Simulation summary

When a Si atom occupying an Al site in melt-quenched amorphous O₀.₆₃₆₄Zr₀.₁₈₁₈Al₀.₁₈₁₈ (averaged over sites, E_F = E_VBM, μ_Si from elemental Si and μ_Al from fcc Al) is calculated with r2SCAN (remark: the same calculation in HSE06 failed its lab check; a learned potential made the glass), the defect formation energy (q = +1) is -1.70 eV, the defect formation energy (q = 0) is 1.96 eV and the defect formation energy (q = -1) is 5.74 eV.
We ran r2SCAN on a N atom occupying an O site in melt-quenched amorphous O₀.₆₆₆₇Ge₀.₃₃₃₃ (averaged over sites, E_F = E_VBM, relative to N₂ and O₂ molecules) (remark: the same calculation in HSE06 failed its lab check; a learned potential made the glass) and found that its defect formation energy (q = +1) is 3.97 eV, its defect formation energy (q = 0) is 4.54 eV and its defect formation energy (q = -1) is 6.81 eV.
When interstitial Cl in amorphous ZrO2 (mean over sites, Fermi level at the valence band's top, against Cl2 molecules) is calculated with HSE06 (remark: this method failed its lab check; a learned potential made the glass), the defect formation energy (q = +1) is -0.28 eV, the defect formation energy (q = 0) is 1.89 eV and the defect formation energy (q = -1) is 3.26 eV.
When Ru on La's site in amorphous La2O3 (mean over sites, Fermi level at the valence band's top, against hcp Ru and double hcp La) is calculated with r2SCAN (remark: the same calculation in HSE06 failed its lab check; a learned potential made the glass), the defect formation energy (q = +3) is 2.81 eV, the defect formation energy (q = +2) is 3.02 eV, the defect formation energy (q = +1) is 4.58 eV, the defect formation energy (q = 0) is 6.28 eV and the defect formation energy (q = -1) is 8.59 eV.
We ran r2SCAN on a Cl interstitial in melt-quenched amorphous O₀.₆Ga₀.₄ (site-averaged, E_F − E_VBM = 0, Cl₂ molecules as the reservoir) (remark: the same calculation in HSE06 failed its lab check; a learned potential made the glass) and found that its defect formation energy (q = +1) is 0.71 eV, its defect formation energy (q = 0) is 1.68 eV and its defect formation energy (q = -1) is 2.18 eV.
We ran r2SCAN on a Ga atom occupying an Al site in melt-quenched amorphous O₀.₆Al₀.₄ (mean over sites, Fermi level at the valence band's top, against α-Ga and fcc Al) (remark: the same calculation in HSE06 failed its lab check; a learned potential made the glass) and found that its defect formation energy (q = +1) is 3.27 eV, its defect formation energy (q = 0) is 3.10 eV, its defect formation energy (q = -1) is 7.76 eV and its defect formation energy (q = -2) is 11.11 eV.
When a P atom occupying an Al site in melt-quenched amorphous Al₀.₅N₀.₅ (averaged across sites, E_F - E_VBM = 0 eV, reservoirs: black P and cubic close-packed Al) is calculated with r2SCAN (remark: the same calculation in HSE06 failed its lab check in oxides; a learned potential made the glass), the defect formation energy (q = +2) is 0.92 eV, the defect formation energy (q = +1) is 2.37 eV, the defect formation energy (q = 0) is 3.19 eV and the defect formation energy (q = -1) is 5.65 eV.
When a Cl interstitial in melt-quenched amorphous O₀.₅₇₁₄In₀.₁₄₂₉Ga₀.₁₄₂₉Zn₀.₁₄₂₉ (site-averaged, E_F − E_VBM = 0, Cl₂ molecules as the reservoir) is calculated with HSE06 (remark: this method failed its lab check; a learned potential made the glass), the defect formation energy (q = +1) is -0.25 eV, the defect formation energy (q = 0) is 1.70 eV and the defect formation energy (q = -1) is 2.87 eV.
We ran r2SCAN on an As atom occupying a Si site in melt-quenched amorphous O₀.₄₅₄₅Si₀.₃₆₃₆N₀.₁₈₁₈ (averaged across sites, E_F - E_VBM = 0 eV, reservoirs: black arsenic and elemental silicon) (remark: the same calculation in HSE06 failed its lab check in oxides; a learned potential made the glass) and found that its defect formation energy (q = +1) is 4.63 eV, its defect formation energy (q = 0) is 6.22 eV and its defect formation energy (q = -1) is 7.36 eV.
When a Ta atom occupying a Hf site in melt-quenched amorphous O₀.₄₅₄₅Hf₀.₁₈₁₈Si₀.₁₈₁₈N₀.₁₈₁₈ (average over sites, Fermi level at the valence band maximum, μ_Ta from bcc Ta and μ_Hf from hcp Hf) is calculated with r2SCAN (remark: the same calculation in HSE06 failed its lab check in oxides; a learned potential made the glass), the defect formation energy (q = +1) is 0.26 eV, the defect formation energy (q = 0) is 3.02 eV and the defect formation energy (q = -1) is 6.09 eV.
When a Hf atom occupying an Al site in melt-quenched amorphous O₀.₅₇₁₄Al₀.₂₈₅₇Mg₀.₁₄₂₉ (averaged over sites, E_F − E_v = 0, μ(Hf) = E(hcp Hf) and μ(Al) = E(fcc Al) per atom) is calculated with r2SCAN (remark: the same calculation in HSE06 failed its lab check; a learned potential made the glass), the defect formation energy (q = +1) is -2.71 eV, the defect formation energy (q = 0) is 1.30 eV and the defect formation energy (q = -1) is 5.36 eV.
When a N interstitial in melt-quenched amorphous O₀.₆Sc₀.₄ (site-averaged, E_F − E_VBM = 0, N₂ molecules as the reservoir) is calculated with HSE06 (remark: this method failed its lab check; a learned potential made the glass), the defect formation energy (q = +1) is 1.13 eV, the defect formation energy (q = 0) is 3.64 eV, the defect formation energy (q = -1) is 6.30 eV, the defect formation energy (q = -2) is 9.63 eV and the defect formation energy (q = -3) is 12.29 eV.